First-principles data

Ru (P63/mmc), Al-O pair (Al on Ru's site and interstitial O), 96-site supercell, 2.90 Å apart, sharing 3 host neighbours, O beside 4 Ru by r2SCAN meta-GGA (remark: not checked against measurements) => binding energy (positive if they attract) -0.123 eV
Cr adatom on freestanding pristine 1H-WSe2 monolayer, biaxially stretched by 2% by RPBE on r2SCAN+rVV10 geometries (remark: the same calculation in r2SCAN+rVV10 missed its lab check) => binding energy (at its deepest site, against the free atom, positive if bound) 0.44 eV, energy relative to the free atom (at the transition state for passing through) 0.73 eV
Cu (#225), Mn-Ti pair (Mn on Cu's site and Ti on Cu's site), 108-site supercell, 3.56 Å apart, on lattice sites 3.57 Å apart, sharing 4 host neighbours by PBEsol on rescaled r2SCAN geometries (remark: the same calculation in r2SCAN missed its lab check on indium's pairs in Cu and Ag) => binding energy (positive if they attract) 0.034 eV
RuAl (Pm-3m), Cu-Cu pair (Cu on Ru's site), CsCl type structure, 108-site supercell, 5.19 Å apart, on lattice sites 5.17 Å apart, sharing 1 host neighbour by PBEsol on rescaled r2SCAN geometries (remark: not checked against measurements) => binding energy (positive if they attract) -0.006 eV
single Ca atom on freestanding 1T-PtS2 monolayer with one S vacancy in the top S layer by RPBE on r2SCAN+rVV10 geometries (remark: the same calculation in r2SCAN+rVV10 missed its lab check) => binding energy (at its deepest site, against the free atom, positive if bound) 3.41 eV, energy relative to the free atom (at the transition state for passing through) -0.91 eV, energy relative to an adatom on the pristine sheet (at its deepest site) -1.34 eV, energy relative to an adatom on the pristine sheet (at the transition state for passing through) 1.16 eV
NiSi (#62), Ge-O pair (Ge on Si's site and O off-centre on a vacant Ni site), MnP type structure, 96-site supercell, 4.56 Å apart, on lattice sites 3.48 Å apart, sharing no host neighbours, O beside 3 Si by PBEsol on rescaled r2SCAN geometries (remark: not checked against measurements; may include binding to the vacancy beside O) => binding energy (positive if they attract) -0.018 eV
Ir (Fm-3m), F-O pair (F off-centre on a vacant Ir site and O off-centre on a vacant Ir site), 108-site supercell, 2.36 Å apart, on lattice sites 2.72 Å apart, sharing no host neighbours, F beside 3 Ir, O beside 2 Ir by r2SCAN meta-GGA (remark: this method missed its lab check on indium's pairs in Cu and Ag; may include binding to the vacancies beside the guests; the interaction reaches far, so further shells and periodic images may matter) => binding energy (positive if they attract) 0.555 eV
single Pb atom on freestanding 1T-HfS2 monolayer with one S vacancy in the top S layer by HSE06+rVV10 on r2SCAN+rVV10 geometries (remark: the same calculation in r2SCAN+rVV10 missed its lab check) => binding energy (at its deepest site, against the free atom, positive if bound) 3.08 eV, energy relative to the free atom (at the transition state for passing through) 1.46 eV, energy relative to an adatom on the pristine sheet (at its deepest site) -1.27 eV, energy relative to an adatom on the pristine sheet (at the transition state for passing through) 3.27 eV